{"compound": "La3LuCo4Si4", "space_group": "I4mm, No. 107", "method": "PET-OMat-S (machine-learned potential)", "B_0 [GPa]": 56}
{"compound": "ordered BiSbSTe1.5Se0.5", "space_group": "Cm, No. 8", "method": "rVV10", "B_0 [GPa]": 35}
{"compound": "NbFeCoSi", "space_group": "F-43m", "method": "GGA-PBEsol", "B_0 [GPa]": 242}
{"compound": "K2PtF4", "space_group": "P4/mmm", "method": "GGA-PBEsol", "B_0 [GPa]": 23}